r2SCAN+rVV10 gives MnRhTe4 in P2/m a M_tot (monolayer) of 2.85 μB per formula unit, a monolayer thickness between outermost atomic centers of 3.15 Å, an interlayer distance in the bulk crystal of 5.56 Å and a d_min (interlayer, atom to atom) of 3.54 Å.
r2SCAN+rVV10 with HSE06 band edges predicts that Li on Cd's site in chalcopyrite CdSnP2 in I-42d (in the growth that favours it most) has a formation energy at the VBM for charge state 0 of 1.10 eV and a formation energy at the VBM for charge state -1 of 1.13 eV.
r2SCAN+rVV10 with HSE06 band edges predicts that the point defect C_P in Sr3In2P4 in No. 58 (Wyckoff site 4g, x = 0.24, y = 0.57, z = 0) has a photoluminescence linewidth at 300 K for recombination of a valence-band hole with the defect in charge state -1 of 0.31 eV.
HSE06 gives Al on Hf's site next to W on Hf's site in HfZrO4 in Pc (an ordered alloy) a net magnetic moment of the defect with charge +2 of 1 μ_B, a net magnetic moment of the defect with charge +1 of 0 μ_B, a net magnetic moment of the defect with charge 0 of 1 μ_B, a net magnetic moment of the defect with charge -1 of 2 μ_B and a net magnetic moment of the defect with charge -2 of 3 μ_B.